* K3SnTe3 (P21/c): r2SCAN+rVV10 mean Bader basin volume (K) 24.0 Å³, mean Bader basin volume (Sn) 26.6 Å³, mean Bader basin volume (Te) 58.3 Å³
* K4LiCu3F12 (Im-3m): r2SCAN meta-GGA field gradient Vzz (K) -0.36 ×10²¹ V/m², field gradient's asymmetry (K) 0.81, quadrupole coupling size (K) 0.532 MHz, highest NQR line (K) 0.293 MHz, field gradient Vzz (Li) -0.067 ×10²¹ V/m², field gradient's asymmetry (Li) 0.00
* Sc2WRu3 (P-3m1): r2SCAN meta-GGA colour CIELAB (L*) 80, colour CIELAB (a*) -1, colour CIELAB (b*) 1, colour CIELAB (C*) 1
* Sc2CrHfS6 (R3): r2SCAN+SOC magnetic anisotropy constant 0.30 MJ/m³, magnetic anisotropy energy 0.38 meV per magnetic atom
* Mo2NiRh6 (C2/m): r2SCAN meta-GGA interband ε2 (0.5 eV) 190, interband ε2 (0.75 eV) 135, interband ε2 (1 eV) 81, interband ε2 (1.25 eV) 71, interband ε2 (1.5 eV) 62, interband ε2 (2 eV) 48
* Ba2Pd3AuGa4 (P-4m2): r2SCAN meta-GGA interband ε2 (0.5 eV) 95, interband ε2 (0.75 eV) 52, interband ε2 (1 eV) 35, interband ε2 (1.25 eV) 26, interband ε2 (1.5 eV) 26, interband ε2 (2 eV) 13
* Sc2HfB6 (P6/mmm): r2SCAN meta-GGA bulk modulus 216 GPa
* PaPuSe4 (P4/mmm): r2SCAN+rVV10 interband ε2 (3 eV) 6.7, interband ε2 (5 eV) 6.7
* La2ZnSnO6 (R-3): r2SCAN shifted to the HSE06 gap refractive index at long wavelengths 2.05, electronic permittivity 4.20, refractive index at 589 nm 2.09, birefringence at long wavelengths 0.077, birefringence at 589 nm 0.081, Abbe number 39
* Pd8AuAl2 (Immm): r2SCAN meta-GGA states at the Fermi level 0.38 per eV per atom
* Cs5Ac2F12 (C2/m): r2SCAN meta-GGA plasma frequency 0.26 eV, rms Fermi velocity 0.29 ×10⁵ m/s, resistivity times mean free path 229 ×10⁻¹⁶ Ω m², lowest plasma frequency 0.20 eV, highest plasma frequency 0.33 eV, resistivity times mean free path along best axis 152 ×10⁻¹⁶ Ω m²
* AlP3O9 (Cc): HSE06 hybrid DFT calculated least direct gap 8.04 eV, calculated band gap with spin-orbit coupling 7.86 eV
* PdAu8Zn2 (C2/m): r2SCAN meta-GGA mean Bader basin volume (Pd) 15.6 Å³, mean Bader basin volume (Au) 18.1 Å³, mean Bader basin volume (Zn) 11.2 Å³
* Cs3Pb2Cl4F3 (Imm2): HSE06 hybrid DFT calculated band gap 4.12 eV
* CuAu6Ga (I4/mmm): r2SCAN meta-GGA interband ε2 (3 eV) 8.4, interband ε2 (5 eV) 4.9
* Sr2IrIn8 (P4/mmm): r2SCAN meta-GGA energy of formation -0.40 eV per atom